When Ca1 Hf1 Na2 Te4 (space group P2/m, no. 10) is calculated with PBEsol, the volume is 29.6 Å3/atom. When Ca1 F6 V1 Zn1 (space group P312, no. 149) is calculated with MACE-MPA-0 (machine-learned potential), the volume is 13.9 Å3/atom. When Cu2ZnIn2Se5 (space group Cm) (on the lattice of Cu2CdIn2Se5) is calculated with PBEsol, the calculated E_gap is 0.00 eV. We ran r2SCAN on Ba1 Cu1 Ga3 (space group I4mm, no. 107) (on the lattice of BaCuSn3) and found that its average nearest-neighbor distance ⟨d_NN⟩ is 2.928 Å and its first-shell ⟨d⟩ at the Ga site is 2.734 Å. We ran r2SCAN on half-Heusler TaIrGe (+2.4% biaxial strain in the (110) plane) and found that its volume is 18.3 Å3/atom. We ran PBEsol on ordered BaSe0.75Te0.25 (space group I4/mmm, no. 139) and found that its static dielectric constant ε_0 is 14.6. We ran r2SCAN on ordered AgBr0.2I0.8 (space group I4/mmm, no. 139) and found that its ΔH_f is -0.42 eV per atom. When Ge4 Ta1 V1 (space group P-1, no. 2) is calculated with N12, the density of states N(E) averaged over approximately E_F ± 0.4 eV is 0.394 states/eV per atom.